Computed values

Task: estimate the MACE-MPA-0 (machine-learned potential) result for ordered GeS1.75Se0.25 [R3m].
Answer: heat of formation -0.2 eV per atom